Calculated properties

## AlB3As4 (P-6m2)
PBE+D3(BJ) results
formation energy: 0.72 eV/atom

## Ga2TeSe (P-6m2, #187), ordered P-6m2 structure with 5% unlike-atom pairs
PBE+D3(BJ) results
formation energy: -0.41 eV/atom

## CdPbSSe (R3m, #160)
DFT-PBEsol results
formation energy: -0.51 eV/atom

## RuPt2NiSi4 (Pm)
revTPSS results
remark: doubtful: it includes the strain energy of another functional's geometry
formation energy: -0.68 eV/atom